{"compound": "Mo1 Ni6 Sc1", "space_group": "Pmm2", "method": "DFT (r2SCAN)", "shear modulus μ [GPa]": 78.4, "Young's modulus [GPa]": 208, "Poisson ratio": 0.33, "ρ [g/cm³]": 8.56, "B [GPa]": 200, "elastic anisotropy (universal index)": 0.19}
{"compound": "La2Pd6Ge", "space_group": "R-3m", "method": "DFT (r2SCAN)", "shear modulus μ [GPa]": 35.9, "Young's modulus [GPa]": 98.1, "Poisson ratio": 0.37, "ρ [g/cm³]": 9.58, "B [GPa]": 121, "elastic anisotropy (universal index)": 0.14}
{"compound": "Au1 Hf2 Ni3", "space_group": "P4mm", "method": "DFT (r2SCAN)", "shear modulus μ [GPa]": 62.0, "Young's modulus [GPa]": 166, "Poisson ratio": 0.34, "ρ [g/cm³]": 13.4, "B [GPa]": 172, "elastic anisotropy (universal index)": 0.76}
{"compound": "La1 N1 Sn1 Y2", "space_group": "P4/mmm", "method": "DFT (r2SCAN)", "shear modulus μ [GPa]": 50.8, "Young's modulus [GPa]": 127, "Poisson ratio": 0.25, "ρ [g/cm³]": 6.29, "B [GPa]": 85.7, "elastic anisotropy (universal index)": 0.25}
{"compound": "Ag1 Ba1 Er1 S3", "space_group": "C2/m", "method": "DFT (r2SCAN)", "shear modulus μ [GPa]": 30.8, "Young's modulus [GPa]": 79.4, "Poisson ratio": 0.29, "ρ [g/cm³]": 5.76, "B [GPa]": 62.5, "elastic anisotropy (universal index)": 0.17}
{"compound": "C1 Ni3 W3", "space_group": "Fd-3m", "method": "DFT (r2SCAN)", "shear modulus μ [GPa]": 145, "Young's modulus [GPa]": 375, "Poisson ratio": 0.30, "ρ [g/cm³]": 14.7, "B [GPa]": 308, "elastic anisotropy (universal index)": 0.01}
{"compound": "Ag2 Mg1 Sr2", "space_group": "C2/m", "method": "DFT (r2SCAN)", "shear modulus μ [GPa]": 12.0, "Young's modulus [GPa]": 31.9, "Poisson ratio": 0.32, "ρ [g/cm³]": 4.62, "B [GPa]": 29.2, "elastic anisotropy (universal index)": 2.2}
{"compound": "Co2 Sn3", "space_group": "P63/mmc", "method": "DFT (r2SCAN)", "shear modulus μ [GPa]": 52.4, "Young's modulus [GPa]": 133, "Poisson ratio": 0.27, "ρ [g/cm³]": 8.35, "B [GPa]": 94.3, "elastic anisotropy (universal index)": 0.24}
{"compound": "Pd4 Sn1 Ti1 Zn2", "space_group": "P4/mmm", "method": "DFT (r2SCAN)", "shear modulus μ [GPa]": 27.2, "Young's modulus [GPa]": 77.1, "Poisson ratio": 0.42, "ρ [g/cm³]": 9.78, "B [GPa]": 153, "elastic anisotropy (universal index)": 18}
{"compound": "Co1 Nb1 O6 Sr2", "space_group": "Fm-3m", "method": "r2SCAN+U", "shear modulus μ [GPa]": 117, "Young's modulus [GPa]": 290, "Poisson ratio": 0.24, "ρ [g/cm³]": 5.99, "B [GPa]": 188, "elastic anisotropy (universal index)": 0.02}
{"compound": "C5H13Cl3N2Zn", "space_group": "P21", "method": "r2SCAN+rVV10", "shear modulus μ [GPa]": 5.5, "Young's modulus [GPa]": 14.8, "Poisson ratio": 0.34, "ρ [g/cm³]": 1.78, "B [GPa]": 14.6, "elastic anisotropy (universal index)": 2.2}
{"compound": "SrAg2F11", "space_group": "I4/mcm", "method": "DFT (r2SCAN)", "shear modulus μ [GPa]": 19.4, "Young's modulus [GPa]": 51.1, "Poisson ratio": 0.31, "ρ [g/cm³]": 3.93, "B [GPa]": 43.8, "elastic anisotropy (universal index)": 0.62}